Calculated properties

[LAK on r2SCAN geometries] In-Ga-Zn oxide (amorphous, 5:1:3 metal atomic ratio), O atom (bonded to 4 In; 3.83 Å from the defect) at interstitial H (charge -1; as a hydroxyl; nearest metals Zn at 2.3 Å, Zn at 2.6 Å, Zn at 2.6 Å, In at 2.7 Å and Ga at 3.0 Å) (remark: such values missed their lab check; a learned potential made the glass; it may ionize in a larger cell; metals trap two of the electrons, and in HSE06 such forms are almost never as stable as charge +1): C_Q(¹⁷O) = 1.93 MHz
[transition-state theory on r2SCAN+rVV10] bare TiN(100), reaction [C2F3O2]* + MoCl5 → Cl* + [C2F3O2]MoCl4* at a full inhibitor layer of CF3COOH (bound by CF3COOH → C2O2F3* + ½ H2; 5.6 per nm²), less one molecule per cell,, 1.78 nm² cell, gas at 10 Pa (remark: not checked against measurements; from a constrained structure, not a true saddle; the final products' energy is unknown; with estimated vibrations): log10 of the site-normalized net reaction rate in s⁻¹ at 250 °C, with competing channels neglected = -15.3, log10 of the site-normalized net reaction rate in s⁻¹ at 400 °C, with competing channels neglected = -12.4, log10 of the site-normalized net reaction rate in s⁻¹ at 550 °C, with competing channels neglected = -10.5
[optB88-vdW//rev-vdW-DF2] CH2C(CH)OH* dissociation into CH2COH* and CH* on Ir(111) (remark: not checked against measurements): reaction energy relative to isolated adsorbed species, without coadsorbate interactions = -0.47 eV
[DFT-r2SCAN] gadolinium-doped Hf0.5Zr0.5O2 in the polar Pca2_1 phase, Gd on 12.5% of cation sites with compensating V_O on 3.12% of O sites, (111) layer strained biaxially by 0%, random alloy modelled by a single Hf14Zr14Gd4O62 SQS, no domain walls, long axis as 1 and polarization direction as 3, fluorite taken as the nonpolar reference (remark: not checked against measurements): piezoelectric charge constant d33,f of a clamped film, perpendicular to the film plane = -0.70 pm/V
[r2SCAN + harmonic transition-state theory] near-interface indium dangling bond (backed by two phosphorus atoms and one oxygen atom) in a stack of HfO2 on indium-terminated InP(001), 0.9 Å into the InP from interface 2, the lower cation-terminated (001) face of InP against HfO2, total charge 0, reaction: In• + H2 → In-H + H (remark: one path at one site in one model; the released atom ends up bonded, not free; only H's modes are counted; no tunnelling; not checked against measurements): kH/kD for the forward reaction at 125 °C = 5.0, kH/kD for the forward reaction at 400 °C = 3.0, reverse H/D kinetic isotope effect at 125 °C = 2.8, reverse H/D kinetic isotope effect at 400 °C = 1.9
[PBE0-D3(BJ)//ωB97X-D3(BJ)] gas-phase dissociation MoCp(OH)2 → MoCp(OH) + OH (remark: not checked against measurements; a ground state's spin is unsure): dissociation energy at 0 K = 3.57 eV
[harmonic transition-state theory on optB88-vdW//rev-vdW-DF2] surface reaction SiCl3(ads) → SiCl2(ads) + Cl(ads) on ScSi(010) with mixed Sc/Si termination (c < a < b) (remark: the same calculation in rev-vdW-DF2 missed its lab check on barriers; the program warned about an electronic state; the saddle has no imaginary mode on a rigid slab; the barrier may be too low, as DFT didn't follow the whole path): decadic logarithm of the forward rate coefficient in s⁻¹ at 200 °C = 12.3, decadic logarithm of the forward rate coefficient in s⁻¹ at 300 °C = 12.3, decadic logarithm of the forward rate coefficient in s⁻¹ at 400 °C = 12.3, log10 kb (s⁻¹ per site, unit coverages) at 300 °C = 0.9
[rev-vdW-DF2] otherwise H-covered Si(110), band of the Si-H stretch of SiH bonded to three Si (3 modes per cell) at the reacting site after the step BH3(g) → BH2* + H* (at two bonded surface atoms (bare Si and bare Si)), 1.3 nm² cell (remark: not checked against measurements; the product may have lower forms): absolute IR intensity A per cell (E-field perpendicular to the surface) = 17 km/mol
[r2SCAN + defect scattering theory] IrAl [Pm-3m], interstitial H (remark: not checked against measurements; spin-orbit coupling would change it): Δρ0/c in the dilute limit = 9.64 μΩ cm per at.%
[LAK ΔSCF on r2SCAN geometries] a-In-Ga-O (cation ratio In:Ga = 1:1), In atom (with a share of the trapped electrons; neighbours O at 2.06, 2.12, 2.12 and 2.42 Å; nearest metal In at 3.03 Å; 1.76 Å from the defect) at an O vacancy (charge 0; the missing O was bonded to 3 In; nearest metals In at 1.8 Å, In at 2.0 Å, In at 2.0 Å, Ga at 3.2 Å and In at 3.6 Å) (remark: not checked against measurements; a learned potential made the glass): In 3d BE shift vs. mean In BE of the defect-free film = -0.32 eV
[ωB97M-V//PBE0-D3(BJ)] gas-phase reaction cyclo[C(CCH2)CHCHCHCH] → cyclo[C(CCH)CHCHCHCH] + H: reaction enthalpy ΔrH at T = 298 K = 343.5 kJ mol⁻¹
[LDA on PBEsol geometries] NiSi [Pnma], randomly distributed Ge_Si substitutional defects, c = 12.0/100 per lattice site, or 24% relative to Si sites only: DOS at EF = 0.28 states/(eV atom)
[PBE0-D3(BJ)/SMD//B3LYP-D4] aqueous-phase Si–Si bond scission by water (aided by NH3) in the Si(OH)3-SiH3 cluster model of Si, 3 extra explicit H2O, [etchant] = 1 M, associative pathway (remark: this method missed its lab check; the change with temperature is unreliable): log10 of the per-bond transition state theory rate in s⁻¹ at 80 °C in 1 M etchant = 2.2
[r2SCAN + T-matrix and Boltzmann transport] corundum (Al2O3), bismuth replacing aluminum, neutral, 1e20 defects/cm³, averaged over directions (remark: this method missed its lab check; may not be converged in the phonon mesh): loss of lattice thermal conductivity (LTC) at room temperature = 38 %, increase in inverse thermal conductivity at room temperature = 16 m K/kW
[LAK on r2SCAN geometries] In-Ga-Zn oxide (amorphous, 1:1:4 metal atomic ratio), O atom (bonded to 1 In, 1 Ga and 2 Zn; 2.98 Å from the defect) at an O vacancy (charge 0; the missing O was bonded to 1 In, 1 Ga and 1 Zn; nearest metals In at 1.9 Å, Zn at 2.0 Å, Ga at 2.0 Å, Zn at 3.2 Å and Zn at 3.3 Å) (remark: such values missed their lab check; a learned potential made the glass; it may ionize in a larger cell): C_Q(¹⁷O) = 2.07 MHz
[DFT-r2SCAN] In-Ga-Zn oxide (amorphous, 3:1:1 metal atomic ratio), In atom (bonded to 6 O; 2.67 Å from the defect) at interstitial H (charge -1; as a hydroxyl; nearest metals In at 2.7 Å, In at 2.7 Å, In at 2.9 Å, In at 3.0 Å and Ga at 3.0 Å) (remark: not checked against measurements; a learned potential made the glass; metals trap two of the electrons, and in HSE06 such forms are almost never as stable as charge +1; without the cell's charged background, about 0.2 eV higher per unit of positive charge; with the core hole its sign may differ): initial-state In 1s core-level shift (CLS) from the mean In binding energy in the defect-free film = 0.06 eV, initial-state In 1s core-level shift (CLS) from the same atom's binding energy in the pristine structure = 0.02 eV
[r2SCAN+rVV10] lanthanum-doped ZrO2 in the polar Pca2_1 phase, La on 12.5% of cation sites with compensating V_O on 3.12% of O sites, (001) thin film under 0% biaxial strain, one quasirandom Zr28La4O62 supercell (remark: not checked against measurements; the polar phase is strongly distorted): mean static dielectric constant at fixed strain = 29.6, through-thickness static dielectric constant at fixed strain = 34.7, one third of the trace of the optical dielectric tensor = 4.94, long-axis (a) static dielectric constant, strain-clamped = 23.8, clamped static relative permittivity along b = 30.4, static dielectric constant parallel to the polarization axis c at constant strain = 34.7
[B2GP-PLYP-D3(BJ)//ωB97X-D3(BJ)] gas-phase dissociative electron attachment e⁻ + SnCp → Sn⁻ + Cp (remark: not checked against measurements): thermodynamic threshold energy at 0 K = 1.41 eV
[LDA on r2SCAN+rVV10 geometries] unsupported (210) nanosheet comprising 5 cationic layers of antipolar Pbca-ZrO2, clean slab, indexed to a 10.1 × 5.3 × 5.1 Å bulk cell (remark: not checked against measurements): surface energy (mean of both faces) = 1.9 J m⁻², relative energy with the bulk monoclinic (P21/c) phase set to zero = 884.6 meV per cation, bulk energy of the parent phase with respect to monoclinic P21/c bulk = 26.4 meV per cation, absolute electrostatic potential energy difference between the vacuum regions on either side of the slab = 0.10 eV
[PBE0-D3(BJ)/SMD//B3LYP-D4] the aqueous cleavage of the Si-N bond of Si(CH3)(OH)2-NHSiH3 (a cluster model of SiCN) by water (helped by H3PO4), 3 further explicit waters, etchant at 1 mol/L, associative path (remark: this method missed its lab check): ΔG of the reactant complex vs. separated reactants (25 °C) = 5.7 kJ mol⁻¹, first transition-state free energy referenced to the reactants at infinite separation (silicon–oxygen bond formation, 25 °C) = 44.5 kJ mol⁻¹, ΔG(separated reactants → intermediate adduct) at 25 °C = 33.5 kJ mol⁻¹, free-energy change from the separated reactants to the second transition state (Si–N bond scission accompanied by hydrogen transfer) at 25 °C = 36.2 kJ mol⁻¹, G_rel of the product complex (25 °C, reference: infinitely separated reactants) = -25.5 kJ mol⁻¹
[r2SCAN+rVV10] one Sr atom on free-standing monolayer h-BN with a four-atom hole (one N and its three neighbours) whose 6 rim atoms are replaced by O (remark: this method missed its lab check): adsorption energy at the most stable site, relative to the isolated atom (positive = bound) = 1.41 eV, energy at the most stable site relative to bulk Sr = 0.57 eV, most favorable site energy, adatom on the perfect sheet as reference = -1.19 eV
[r2SCAN on r2SCAN+rVV10 geometries] bare Rh(111), C atom (bonded to O and Co, and to 3 Rh of the surface; one of 2 alike) of intact adsorbed dicobalt hexacarbonyl tert-butylacetylene, coverage 1.01 per nm² (remark: at best metastable, as a reacted form is lower): ground-state QTAIM charge of C = 0.61 e, Bader charge on core-ionised C, counting the hole's positive charge = -0.12 e, Bader electrons gained by the adsorbate upon core-hole creation (overestimates the charge transfer) = 1.12
[B2GP-PLYP-D3(BJ)//ωB97X-D3(BJ)] dissociative ionization of gaseous MoH2Cl3 into MoHCl3 + H⁺ + 2 e⁻ by electron impact (remark: not checked against measurements): thermodynamic threshold energy at 0 K = 15.44 eV
[r2SCAN+rVV10] Y/F co-doped HfO2 (antipolar o-phase, Pbca, 6.25% Y on cation sites, 3.12% F on anion sites), 0 GPa, Hf30Y2O62F2 quasirandom supercell, single configuration: average QTAIM atomic charge of Y = 2.26 e, average QTAIM atomic charge of Hf = 2.73 e, average QTAIM atomic charge of O = -1.37 e, average QTAIM atomic charge of F = -0.82 e